Simulation summary

crystal & space group & theory & remark & volume [Å^3/atom] \\
\hline
rhombohedral AlBGa$_{3}$P$_{5}$ & R3m, No. 160 & r2SCANh & - & 18.6 \\
CrZn12 & Im-3 & HSE12s & not the ground state; doubtful & 16.2 \\